{"formula": "Li2TlBi3S6", "sg": "C2/m", "xc": "r²SCAN", "electric field gradient Vzz at Li [×10²¹ V/m²]": 0.078, "Li-site field-gradient asymmetry parameter": 0.87, "Li quadrupolar coupling magnitude [MHz]": 0.076, "frequency of the uppermost Li NQR line [MHz]": 0.042, "electric field gradient Vzz at Tl [×10²¹ V/m²]": -7.03, "Tl-site field-gradient asymmetry parameter": 0.63}
{"formula": "TiPa2Li3Se6", "sg": "C2/m", "xc": "r²SCAN", "magnetic moment per atom [Bohr magnetons per atom]": 0.00}
{"formula": "SnPtPd2", "sg": "P4/mmm", "xc": "r²SCAN", "Re εr at 633 nm wavelength": -7.2, "imaginary part of the relative permittivity at 633 nm": 37}
{"formula": "Zn3Ag4Mg2", "sg": "C2/m", "xc": "r²SCAN", "mean Mg Bader volume [Å^3]": 6.0, "mean Ag Bader volume [Å^3]": 22.1, "mean Zn Bader volume [Å^3]": 16.2}
{"formula": "FeAl2O4", "sg": "Imma", "xc": "HSE06", "maximum absolute local magnetic moment on Fe (atomic-sphere integration) [μ_B]": 3.42}
{"formula": "Y3LaTe6", "sg": "P21/m", "xc": "r2SCAN+rVV10", "energy above hull (E_hull) [meV/atom]": 9, "crystal binding energy relative to isolated atoms [eV atom⁻¹]": 4.95, "D_calc [g/cm3]": 5.84, "E_form (SOC) [eV atom⁻¹]": -1.718}
{"formula": "Zn3SrSb3", "sg": "P63/m", "xc": "r2SCAN+rVV10", "Zn quadrupolar coupling magnitude [MHz]": 5.75, "frequency of the uppermost Zn NQR line [MHz]": 1.72, "electric field gradient Vzz at Sb [×10²¹ V/m²]": 8.57, "Sb-site field-gradient asymmetry parameter": 0.30, "Sb quadrupolar coupling magnitude [MHz]": 113, "frequency of the uppermost Sb NQR line [MHz]": 33.2}
{"formula": "Al4PdLa2Ge2", "sg": "I4/mmm", "xc": "r²SCAN", "⟨ε2^inter⟩ (800–2500 nm)": 20}